[r²SCAN+rVV10] Sr3NiO4 (I4/mmm): mean atomic volume = 15 Å³/atom
[DFT (r2SCAN)] KBaMgGaS4 (I-4, tetragonal): mean atomic volume = 26 Å³/atom